{"compound": "iron platinum", "space_group": "I4_1/amd", "method": "DFT (r2SCAN)", "density ρ [g/cc]": 14.9, "experimental value": "FePt (tetraferroplatinum, P4/mmm): density = 15.07 g/cm³"}